Computed values

HSE06 hybrid DFT gives a Sn-for-Al substitution in tetragonal Al2CS (space group P-4m2, No. 115) (sublattice concentration 1/16) (remark: doubtful: it includes the strain energy of another functional's geometry) a ΔE_sub of 2.6 eV.